{"compound": "stannite HgCu2GeS4", "space_group": "I-42m", "system": "(100)-oriented surface, 5.5 Å film", "method": "DFT (r2SCAN)", "calculated electronic band gap [eV]": 1.02, "lab value": "bulk HgCu2GeS4 (high-temperature orthorhombic, Pmn21): band gap = 1.6 eV"}
{"compound": "KTeOF3", "space_group": "P21", "system": "In substituting for Te, 25% In", "method": "DFT (r2SCAN)", "total magnetic moment per cell [μ_B]": 1, "highest spin magnetic moment among all atomic sites [μ_B]": 0.757}
{"compound": "Mg2HgZnTe4", "space_group": "P3m1", "method": "PET-MAD-S 1.6 (machine-learned potential)", "bulk modulus K [GPa]": 38}
{"compound": "Sn3Pd2RhYLa2", "space_group": "Amm2", "system": "(010)-oriented surface, 13.1 Å film", "method": "r2SCAN+SOC", "density of electronic states g(E) within roughly 0.2 eV on either side of the Fermi level [states/eV per atom]": 0.491}